First-principles data

At the DFT (r2SCAN) level, Ag2Al3CuMo2 (space group P4mm) shows a calculated band gap of 0.00 eV.

According to rev-vdW-DF2, GePt2S4Se2 (space group P3m1) has a density of states within about 0.2 eV of the Fermi level of 0.172 states/eV per atom.